Relaxed structures from a DFT study of an O vacancy near the interface of SiO2 on Si(001)

They can include metastable forms and reference structures, such as a clean host or a free molecule. Learned potentials proposed many of the starting structures, and made any amorphous part.

A reaction's end (H7O85Si166, charge +1), relaxed in r2SCAN:
258
Lattice="12.1738 0 0 0 12.1738 0 -0.3008 0.1299 29.8115" pbc="T T T"
O 5.992 6.074 0.084
Si 9.372 11.253 0.117
O 3.823 1.405 0.199
Si 2.473 8.957 0.412
O 10.441 10.103 0.477
Si 2.277 0.934 0.55
Si 4.503 5.569 0.643
Si 11.743 7.684 0.634
Si 7.127 10.572 0.631
Si 5.298 1.939 0.699
Si 11.924 3.915 0.738
Si 7.476 6.619 0.671
Si 9.579 3.294 0.911
O 9.885 0.331 0.986
Si 2.337 10.99 1.685
Si 3.535 7.351 1.83
Si 6.127 0.092 1.92
Si 7.221 8.592 1.931
Si 10.926 9.439 1.925
Si 1.131 2.442 1.957
Si 8.426 4.974 2.041
Si 12.115 5.876 1.985
Si 4.833 3.75 2.073
Si 9.677 1.396 2.22
Si 4.189 11.568 3.147
Si 5.343 8.015 3.245
Si 0.53 10.422 3.168
Si 2.933 3.149 3.322
Si 1.779 6.646 3.262
Si 9.057 9.097 3.331
Si 7.819 0.692 3.434
Si 6.655 4.29 3.415
Si 10.262 5.561 3.391
Si 11.596 1.783 3.452
Si 1.137 8.554 4.547
Si 3.559 1.226 4.565
Si 6.004 6.184 4.648
Si 4.767 9.811 4.631
Si 10.887 3.68 4.696
Si 2.375 4.924 4.728
Si 8.454 10.964 4.671
Si -0.036 12.112 4.729
Si 7.218 2.485 4.79
Si 9.664 7.348 4.765
Si 1.793 0.613 6.021
Si 5.345 1.837 6.024
Si 4.212 5.533 6.044
Si 11.533 7.975 6.024
Si 2.943 9.161 5.974
Si 6.608 10.371 6.015
Si 9.076 3.076 6.084
Si 0.53 4.309 6.051
Si 7.812 6.739 6.065
Si 10.272 11.559 6.051
Si 9.678 1.23 7.403
Si 1.152 2.457 7.372
Si 4.786 3.679 7.385
Si 8.438 4.906 7.419
Si -0.066 6.138 7.396
Si 3.575 7.358 7.382
Si 7.212 8.562 7.415
Si 10.887 9.759 7.424
Si 2.369 10.969 7.383
Si 5.997 12.196 7.383
Si 7.831 0.638 8.74
Si 11.504 1.858 8.749
Si 2.966 3.08 8.743
Si 6.607 4.273 8.764
Si 10.278 5.525 8.756
Si 1.761 6.729 8.752
Si 5.394 7.94 8.773
Si 9.049 9.146 8.778
Si 0.541 10.397 8.76
Si 4.183 11.571 8.751
Si -0.068 0.052 10.123
Si 3.57 1.244 10.093
Si 7.238 2.457 10.12
Si 10.905 3.693 10.111
Si 2.38 4.901 10.115
Si 5.99 6.094 10.138
Si 9.643 7.308 10.144
Si 1.131 8.553 10.098
Si 4.789 9.764 10.125
Si 8.438 10.995 10.109
Si 1.758 0.655 11.484
Si 5.395 1.841 11.452
Si 9.069 3.1 11.47
Si 0.576 4.277 11.476
Si 4.173 5.494 11.528
Si 7.816 6.681 11.512
Si 11.487 7.934 11.463
Si 2.954 9.136 11.456
Si 6.611 10.393 11.473
Si 10.264 11.62 11.462
Si 9.68 1.29 12.824
Si -0.02 6.109 12.807
Si 7.189 8.547 12.803
Si 10.837 9.768 12.786
Si 2.336 10.959 12.783
Si 5.989 12.218 12.839
Si 1.197 2.478 12.889
Si 4.807 3.633 12.855
Si 8.448 4.865 12.916
Si 3.538 7.345 12.87
Si 8.992 9.192 14.136
Si 0.506 10.327 14.112
Si 7.825 0.737 14.162
Si 11.508 1.886 14.2
Si 10.363 5.523 14.169
Si 5.378 7.977 14.188
Si 4.136 11.548 14.157
Si 3.052 3.003 14.298
Si 6.581 4.221 14.278
Si 1.741 6.696 14.266
Si 9.731 7.395 15.45
Si -0.101 12.154 15.446
Si 5.988 6.153 15.503
Si 8.364 11.062 15.45
Si 10.937 3.711 15.587
Si 2.507 4.881 15.614
Si 1.06 8.547 15.581
Si 4.773 9.78 15.581
Si 3.572 1.094 15.658
Si 7.141 2.381 15.742
Si 7.962 6.563 16.663
Si 10.271 11.436 16.737
Si 8.915 3.527 16.821
Si 6.445 10.918 16.807
Si 1.755 0.102 16.864
Si 0.668 4.311 16.916
Si 11.258 8.466 16.903
Si 2.831 9.356 16.857
Si 5.527 1.047 17.018
Si 4.314 5.561 17.024
O 8.32 5.032 17.142
O 10.727 9.956 17.278
O 2.312 10.819 17.377
O 0.375 5.77 17.585
H 4.801 4.344 17.745
H 10.023 0.143 17.911
O 7.869 7.589 17.935
O 0.981 3.346 18.207
O 3.085 8.42 18.202
O 6.915 10.14 18.198
O 1.232 0.754 18.275
O 9.345 3.053 18.342
O 11.371 7.853 18.421
Si 4.166 7.288 18.659
Si 11.708 6.341 18.832
Si 7.053 8.651 18.825
O 10.35 5.493 18.999
O 5.561 8.054 18.988
Si 1.53 2.11 19.084
Si 4.557 1.365 19.203
O 3.142 2.207 19.287
Si 9.633 4.144 19.501
O 4.294 12.039 19.816
O 3.763 6.685 20.142
O 5.566 2.161 20.207
O 8.266 4.54 20.237
O 0.426 6.278 20.169
O 7.851 8.775 20.228
O 0.71 2.064 20.503
O 10.636 3.473 20.557
H 2.107 10.982 20.582
O 7.919 1.311 21.009
O 6.124 5.732 20.971
Si 3.429 11.389 21.048
O 10.55 0.887 21.138
H 2.442 7.858 21.091
Si 11.438 2.248 21.192
O 8.829 11.033 21.242
Si 4.707 6.356 21.434
Si 6.518 1.962 21.489
Si 7.333 4.822 21.498
Si 9.087 0.388 21.627
Si 0.538 6.903 21.645
Si 8.123 9.611 21.578
O 4.196 10.114 21.687
O 1.797 7.892 21.807
O 11.353 7.707 21.984
O 6.812 3.423 22.13
O 3.285 0.346 22.209
O 5.032 7.709 22.242
O 3.947 5.239 22.32
O 6.711 9.818 22.321
O 5.817 1.034 22.626
O 9.107 8.847 22.599
Si 5.215 9.274 22.6
O 0.624 5.635 22.671
O 8.152 5.579 22.681
O 11.524 2.722 22.764
Si 4.292 1.122 23.198
O 3.869 2.678 23.16
Si 10.427 8.173 23.208
O 8.982 0.603 23.251
Si 3.836 4.223 23.57
Si 10.884 3.76 23.815
Si 9.226 5.449 23.871
O 9.967 6.866 24.084
Si 1.048 5.322 24.197
O 11.274 9.145 24.195
O 4.969 9.453 24.201
O 2.411 4.491 24.281
O 11.291 0.4 24.462
Si 9.787 0.893 24.584
O 5.02 4.514 24.643
O 4.222 0.456 24.678
O 9.936 2.609 24.787
O -0.133 4.34 24.781
O 1.139 6.696 25.013
O 1.67 12.029 24.969
O 4.793 7.062 25.135
H 9.237 3.062 25.306
O 8.526 4.946 25.266
Si 5.421 8.519 25.45
O 7.05 8.487 25.591
Si 0.206 12.22 25.617
Si 3.071 0.121 25.766
Si 4.949 5.617 25.83
Si 11.163 9.39 25.805
O 9.02 0.501 25.906
O 9.568 9.415 26.05
O 11.853 10.807 26.237
Si 1.131 7.409 26.469
O 2.271 8.553 26.48
O 0.296 1.365 26.583
O 6.336 5.715 26.647
O 11.876 8.176 26.618
Si 8.061 9.257 26.604
O 2.897 1.42 26.724
Si 7.794 5.055 26.732
O 3.296 11.025 26.73
O 3.707 5.243 26.769
O 7.451 10.754 26.782
O 4.822 8.996 26.879
O 7.525 3.521 27.163
Si 8.251 12.085 27.209
Si 3.326 9.5 27.26
Si 1.56 1.957 27.476
O 1.753 3.577 27.612
O 1.406 6.23 27.562
O 8.755 5.898 27.717
O 7.257 1.035 27.774
Si 2.494 5.028 27.813
O 8.176 8.477 28.008
O 9.325 11.716 28.346
Si 7.293 2.518 28.425
Si 8.752 7.162 28.789
O 3.021 9.39 28.841
O 1.276 1.225 28.888
H -0.161 4.283 29.135
O 5.892 2.644 29.231
H 6.053 10.489 29.189
O 3.168 5.183 29.272
O 10.282 7.434 29.306
O 8.573 2.807 29.351
O 0.681 8.461 29.806

A reaction's end (H7O85Si166, charge +1), relaxed in r2SCAN:
258
Lattice="12.1738 0 0 0 12.1738 0 -0.3008 0.1299 29.8115" pbc="T T T"
O 5.974 6.073 0.086
Si 9.358 11.244 0.125
O 3.812 1.392 0.199
Si 2.456 8.953 0.422
Si 2.264 0.927 0.545
O 10.424 10.092 0.488
Si 4.484 5.563 0.638
Si 11.731 7.679 0.64
Si 7.114 10.567 0.637
Si 5.288 1.923 0.699
Si 11.914 3.911 0.737
Si 7.459 6.616 0.672
Si 9.568 3.289 0.899
O 9.875 0.32 0.994
Si 2.322 10.986 1.689
Si 3.521 7.344 1.832
Si 6.114 0.084 1.928
Si 7.208 8.588 1.934
Si 10.914 9.431 1.934
Si 1.121 2.436 1.954
Si 8.417 4.968 2.036
Si 12.105 5.869 1.987
Si 4.821 3.742 2.065
Si 9.664 1.395 2.218
Si 5.331 8.01 3.246
Si 0.518 10.418 3.174
Si 4.176 11.562 3.152
Si 2.923 3.144 3.318
Si 1.767 6.642 3.266
Si 9.044 9.091 3.336
Si 7.809 0.689 3.435
Si 6.643 4.286 3.408
Si 10.25 5.557 3.391
Si 11.584 1.781 3.45
Si 1.129 8.55 4.55
Si 3.55 1.223 4.566
Si 5.996 6.179 4.646
Si 4.757 9.806 4.633
Si 10.879 3.678 4.696
Si 2.367 4.918 4.728
Si 8.446 10.962 4.672
Si -0.045 12.112 4.729
Si 7.209 2.484 4.788
Si 9.655 7.343 4.767
Si 1.785 0.612 6.021
Si 5.338 1.835 6.024
Si 4.205 5.529 6.044
Si 11.526 7.972 6.025
Si 2.935 9.157 5.977
Si 6.6 10.369 6.015
Si 9.068 3.074 6.083
Si 0.523 4.306 6.051
Si 7.803 6.734 6.065
Si 10.264 11.557 6.052
Si 9.673 1.229 7.403
Si 1.147 2.456 7.373
Si 4.782 3.677 7.385
Si 8.433 4.903 7.42
Si -0.07 6.136 7.397
Si 3.57 7.355 7.383
Si 7.207 8.559 7.414
Si 10.883 9.757 7.424
Si 2.364 10.968 7.383
Si 5.992 12.195 7.382
Si 7.828 0.636 8.739
Si 11.499 1.857 8.748
Si 2.962 3.079 8.743
Si 4.179 11.571 8.75
Si 6.604 4.271 8.764
Si 10.274 5.524 8.756
Si 1.757 6.728 8.753
Si 5.39 7.938 8.772
Si 9.045 9.144 8.777
Si 0.537 10.396 8.76
Si -0.069 0.052 10.122
Si 3.57 1.244 10.092
Si 7.238 2.456 10.119
Si 10.904 3.693 10.111
Si 2.379 4.9 10.115
Si 5.989 6.093 10.137
Si 9.642 7.308 10.143
Si 1.131 8.554 10.098
Si 4.788 9.764 10.123
Si 8.437 10.994 10.108
Si 1.758 0.655 11.482
Si 5.396 1.841 11.451
Si 9.069 3.1 11.469
Si 0.576 4.277 11.476
Si 4.173 5.495 11.528
Si 7.815 6.682 11.512
Si 11.487 7.936 11.462
Si 2.954 9.138 11.456
Si 6.61 10.392 11.471
Si 10.264 11.62 11.461
Si 9.683 1.29 12.822
Si -0.017 6.112 12.805
Si 7.19 8.548 12.802
Si 10.84 9.769 12.787
Si 2.338 10.961 12.784
Si 5.991 12.218 12.837
Si 1.201 2.477 12.887
Si 4.812 3.634 12.852
Si 8.45 4.866 12.915
Si 3.542 7.348 12.869
Si 8.993 9.196 14.134
Si 0.509 10.33 14.115
Si 7.829 0.738 14.159
Si 11.513 1.883 14.197
Si 10.366 5.526 14.165
Si 5.382 7.978 14.191
Si 4.14 11.551 14.157
Si 3.059 3.001 14.294
Si 6.585 4.224 14.278
Si 1.745 6.7 14.263
Si 9.733 7.398 15.446
Si 8.37 11.066 15.449
Si 5.995 6.156 15.508
Si -0.093 12.157 15.451
Si 10.948 3.712 15.577
Si 2.519 4.884 15.602
Si 1.066 8.549 15.583
Si 4.776 9.782 15.582
Si 3.583 1.097 15.66
Si 7.149 2.385 15.738
Si 7.971 6.564 16.668
Si 10.277 11.438 16.74
Si 8.929 3.527 16.81
Si 6.449 10.925 16.802
Si 1.768 0.106 16.867
Si 0.684 4.311 16.9
Si 11.26 8.467 16.897
Si 2.837 9.357 16.863
Si 5.538 1.057 17.022
Si 4.318 5.562 17.026
O 8.339 5.033 17.139
O 10.73 9.956 17.28
O 2.318 10.821 17.381
O 0.393 5.779 17.558
H 4.803 4.344 17.746
H 10.027 0.141 17.916
O 7.879 7.586 17.945
O 1.008 3.358 18.195
O 3.091 8.421 18.21
O 6.918 10.142 18.191
O 1.256 0.765 18.277
O 9.368 3.041 18.324
O 11.368 7.847 18.415
Si 4.171 7.286 18.666
Si 11.728 6.336 18.81
Si 7.056 8.656 18.821
O 10.389 5.468 18.995
O 5.568 8.054 18.992
Si 1.55 2.125 19.084
Si 4.581 1.381 19.216
O 3.163 2.219 19.298
Si 9.647 4.128 19.488
O 4.317 12.05 19.82
O 0.462 6.288 20.139
O 5.598 2.164 20.224
O 8.26 4.561 20.171
O 3.776 6.685 20.153
O 7.851 8.802 20.228
O 0.718 2.088 20.49
O 10.601 3.453 20.579
H 2.122 11.009 20.585
O 7.946 1.275 21.018
O 6.142 5.744 20.994
Si 3.448 11.406 21.049
H 2.432 7.985 21.079
O 10.588 0.897 21.206
Si 11.465 2.269 21.225
O 8.891 11.017 21.313
Si 4.718 6.361 21.447
Si 6.562 1.957 21.5
Si 7.368 4.829 21.462
Si 0.579 6.905 21.611
Si 8.118 9.624 21.582
Si 9.123 0.393 21.693
O 4.203 10.118 21.682
O 1.761 7.983 21.771
O 11.343 7.65 21.968
O 6.882 3.43 22.12
O 3.317 0.355 22.216
O 5.042 7.72 22.247
O 3.962 5.251 22.343
O 6.716 9.831 22.338
O 5.849 1.047 22.643
O 8.251 5.604 22.611
O 0.711 5.663 22.641
O 9.071 8.767 22.594
Si 5.215 9.285 22.607
O 11.639 2.806 22.756
Si 10.454 8.232 23.14
Si 4.322 1.128 23.209
O 3.905 2.684 23.162
O 8.985 0.617 23.294
Si 3.85 4.223 23.585
Si 10.882 3.623 23.934
Si 9.188 5.262 23.866
O 10.014 6.838 24.133
Si 1.067 5.317 24.173
O 11.27 9.145 24.174
O 4.96 9.461 24.205
O 2.409 4.459 24.28
O 11.29 0.302 24.442
Si 9.827 0.969 24.616
O 4.232 0.457 24.686
O 5.02 4.52 24.67
O 10.035 2.566 24.816
O -0.158 4.426 24.784
O 1.173 6.703 24.983
H 10.41 6.877 25.024
O 1.681 12 24.968
O 4.772 7.063 25.122
O 8.404 5.112 25.253
Si 5.399 8.517 25.453
O 7.027 8.488 25.604
Si 0.206 12.196 25.595
Si 3.074 0.119 25.767
Si 4.925 5.63 25.848
Si 11.148 9.405 25.799
O 9.087 0.425 25.913
O 9.55 9.366 26.009
O 11.882 10.769 26.256
Si 1.12 7.394 26.449
O 11.807 8.094 26.523
O 2.202 8.584 26.505
O 0.296 1.338 26.567
Si 8.042 9.265 26.61
O 2.891 1.421 26.719
Si 7.741 5.078 26.745
O 6.281 5.755 26.708
O 3.299 11.029 26.742
O 3.658 5.26 26.755
O 7.45 10.758 26.787
O 4.781 8.973 26.88
O 7.454 3.562 27.184
Si 8.274 12.092 27.195
Si 3.3 9.505 27.272
Si 1.545 1.944 27.466
O 1.365 6.22 27.548
O 1.73 3.567 27.608
O 7.275 1.045 27.747
O 8.742 5.915 27.706
Si 2.462 5.02 27.809
O 8.182 8.49 28.012
Si 7.284 2.52 28.412
O 9.315 11.696 28.36
Si 8.738 7.165 28.793
O 1.265 1.215 28.882
O 3.007 9.39 28.852
H -0.165 4.282 29.137
O 5.889 2.613 29.236
H 6.04 10.483 29.195
O 8.567 2.81 29.339
O 3.143 5.188 29.265
O 10.272 7.431 29.307
O 0.665 8.457 29.804

A reaction's end (H7O85Si166, charge +1), relaxed in r2SCAN:
258
Lattice="12.1738 0 0 0 12.1738 0 -0.3008 0.1299 29.8115" pbc="T T T"
O 5.985 6.073 0.091
Si 9.361 11.247 0.123
O 3.809 1.398 0.201
Si 2.468 8.957 0.416
Si 2.261 0.929 0.546
O 10.428 10.096 0.485
Si 4.496 5.563 0.644
Si 11.738 7.683 0.635
Si 7.117 10.568 0.638
Si 5.284 1.928 0.705
Si 11.914 3.912 0.737
Si 7.466 6.622 0.682
Si 9.568 3.291 0.903
O 9.877 0.323 0.991
Si 2.327 10.988 1.687
Si 3.527 7.347 1.831
Si 6.115 0.085 1.927
Si 7.21 8.592 1.941
Si 10.918 9.433 1.93
Si 1.121 2.438 1.955
Si 8.42 4.97 2.041
Si 12.109 5.873 1.984
Si 4.824 3.743 2.074
Si 9.667 1.395 2.218
Si 5.333 8.011 3.249
Si 0.522 10.419 3.171
Si 4.179 11.564 3.152
Si 2.924 3.144 3.321
Si 1.772 6.643 3.263
Si 9.05 9.093 3.336
Si 7.811 0.689 3.434
Si 6.649 4.286 3.414
Si 10.257 5.558 3.391
Si 11.587 1.781 3.451
Si 1.133 8.55 4.548
Si 3.553 1.224 4.567
Si 5.999 6.18 4.649
Si 4.759 9.808 4.634
Si 10.883 3.679 4.696
Si 2.37 4.92 4.729
Si 8.45 10.963 4.672
Si -0.042 12.111 4.729
Si 7.213 2.482 4.79
Si 9.66 7.344 4.767
Si 1.788 0.611 6.023
Si 5.34 1.835 6.024
Si 4.208 5.53 6.045
Si 11.53 7.972 6.025
Si 2.937 9.157 5.978
Si 6.603 10.37 6.015
Si 9.072 3.073 6.082
Si 0.526 4.306 6.052
Si 7.808 6.736 6.065
Si 10.268 11.557 6.051
Si 9.677 1.229 7.402
Si 1.15 2.456 7.373
Si 4.784 3.677 7.386
Si 8.436 4.903 7.418
Si -0.066 6.136 7.397
Si 3.574 7.355 7.383
Si 7.211 8.56 7.414
Si 10.886 9.756 7.424
Si 2.365 10.967 7.385
Si 5.994 12.195 7.382
Si 7.83 0.637 8.738
Si 11.502 1.856 8.748
Si 2.965 3.078 8.744
Si 6.607 4.271 8.763
Si 10.277 5.522 8.754
Si 1.761 6.726 8.753
Si 5.395 7.939 8.772
Si 9.049 9.144 8.777
Si 0.539 10.394 8.762
Si 4.181 11.571 8.751
Si -0.068 0.051 10.123
Si 3.571 1.244 10.094
Si 7.24 2.457 10.118
Si 10.905 3.691 10.11
Si 2.382 4.899 10.116
Si 5.993 6.093 10.136
Si 9.644 7.305 10.14
Si 1.133 8.55 10.099
Si 4.792 9.765 10.123
Si 8.441 10.995 10.107
Si 1.757 0.656 11.484
Si 5.4 1.841 11.451
Si 9.07 3.1 11.469
Si 0.577 4.276 11.475
Si 4.179 5.493 11.527
Si 7.82 6.679 11.512
Si 11.487 7.929 11.461
Si 2.958 9.135 11.452
Si 6.616 10.393 11.47
Si 10.265 11.622 11.461
Si 9.685 1.293 12.825
Si -0.02 6.105 12.809
Si 7.194 8.546 12.798
Si 10.838 9.764 12.778
Si 2.341 10.958 12.778
Si 6.001 12.221 12.837
Si 1.199 2.479 12.89
Si 4.818 3.633 12.855
Si 8.453 4.863 12.918
Si 3.546 7.345 12.866
Si 8.996 9.193 14.132
Si 0.508 10.323 14.1
Si 4.148 11.547 14.146
Si 7.835 0.741 14.169
Si 11.51 1.893 14.205
Si 10.365 5.517 14.177
Si 5.387 7.972 14.185
Si 3.06 3.005 14.29
Si 6.592 4.218 14.286
Si 1.745 6.698 14.257
Si 9.731 7.396 15.446
Si -0.094 12.152 15.429
Si 5.997 6.151 15.507
Si 8.374 11.061 15.45
Si 3.593 1.097 15.642
Si 10.943 3.713 15.61
Si 2.518 4.887 15.6
Si 1.061 8.546 15.572
Si 4.783 9.778 15.57
Si 7.163 2.387 15.758
Si 7.967 6.566 16.669
Si 10.285 11.437 16.732
Si 1.774 0.101 16.826
Si 2.837 9.357 16.837
Si 6.452 10.917 16.801
Si 8.929 3.537 16.869
Si 0.689 4.325 16.912
Si 11.259 8.465 16.895
Si 5.544 1.045 17.01
Si 4.314 5.564 17.022
O 8.341 5.046 17.174
O 10.738 9.957 17.276
O 2.326 10.823 17.353
O 0.412 5.784 17.592
H 4.795 4.348 17.748
H 10.041 0.148 17.904
O 7.867 7.597 17.936
O 1.255 0.763 18.23
O 1.023 3.361 18.197
O 3.08 8.43 18.188
O 6.908 10.143 18.199
O 9.34 3.071 18.402
O 11.357 7.847 18.413
Si 4.153 7.295 18.653
Si 11.747 6.353 18.84
Si 7.044 8.654 18.824
Si 1.568 2.106 19.047
O 10.425 5.462 19.05
O 5.553 8.055 18.986
Si 4.592 1.356 19.198
O 3.175 2.197 19.271
Si 9.671 4.143 19.567
O 4.325 12.032 19.816
O 3.725 6.709 20.135
O 5.605 2.15 20.201
O 0.483 6.352 20.167
O 7.842 8.774 20.229
O 8.332 4.617 20.318
O 0.736 2.029 20.45
O 10.639 3.438 20.64
H 2.119 11.004 20.564
O 6.063 5.713 20.892
Si 3.444 11.393 21.04
O 7.965 1.363 21.056
H 2.426 8.018 21.119
O 10.585 0.877 21.219
Si 11.503 2.213 21.201
O 8.808 11.061 21.187
Si 4.674 6.365 21.414
Si 6.538 1.978 21.503
Si 7.277 4.858 21.483
Si 0.56 6.962 21.649
Si 8.116 9.645 21.556
Si 9.098 0.389 21.67
O 4.183 10.099 21.678
O 1.812 7.953 21.858
O 11.359 7.755 21.968
O 6.795 3.459 22.126
O 3.305 0.348 22.201
O 5.055 7.705 22.223
O 3.93 5.256 22.324
O 6.705 9.836 22.308
O 5.826 1.058 22.637
O 9.115 8.905 22.588
Si 5.217 9.273 22.59
O 11.793 2.709 22.744
O 0.626 5.697 22.671
O 7.972 5.706 22.706
Si 4.297 1.133 23.2
O 3.861 2.686 23.152
Si 10.44 8.241 23.185
O 8.965 0.508 23.286
H 10.021 4.547 23.314
Si 3.812 4.23 23.568
Si 11.05 3.455 23.934
Si 8.988 5.662 23.921
O 9.947 6.915 24.048
Si 1.035 5.355 24.187
O 11.289 9.162 24.206
O 4.972 9.45 24.189
O 2.369 4.478 24.259
O 11.274 0.339 24.462
Si 9.782 0.931 24.596
O 4.212 0.464 24.677
O 9.967 2.566 24.682
O 4.986 4.524 24.65
O -0.178 4.403 24.789
O 1.142 6.703 25.032
O 1.663 12.017 24.973
O 4.784 7.067 25.124
O 8.454 5.07 25.281
Si 5.417 8.522 25.445
O 7.048 8.482 25.587
Si 0.19 12.205 25.614
Si 3.062 0.121 25.765
Si 4.92 5.628 25.836
Si 11.159 9.398 25.821
O 9.045 0.482 25.924
O 9.561 9.401 26.041
O 11.864 10.796 26.274
Si 1.12 7.412 26.492
O 2.259 8.554 26.501
O 0.289 1.371 26.562
O 11.859 8.168 26.624
Si 8.055 9.261 26.606
O 2.887 1.421 26.722
O 6.293 5.731 26.675
O 3.296 11.028 26.731
Si 7.748 5.056 26.769
O 3.661 5.264 26.755
O 7.446 10.753 26.783
O 4.815 8.997 26.873
O 7.458 3.535 27.181
Si 8.255 12.089 27.204
Si 3.324 9.504 27.267
Si 1.546 1.954 27.47
O 1.735 3.576 27.609
O 1.378 6.231 27.585
O 8.725 5.886 27.749
O 7.25 1.028 27.777
Si 2.47 5.028 27.82
O 8.17 8.472 28.006
Si 7.277 2.51 28.424
O 9.312 11.701 28.355
Si 8.739 7.164 28.801
O 3.025 9.395 28.849
O 1.262 1.219 28.882
H -0.166 4.279 29.136
O 5.881 2.626 29.243
H 6.043 10.48 29.196
O 8.561 2.806 29.345
O 3.164 5.175 29.27
O 10.274 7.433 29.309
O 0.676 8.46 29.805
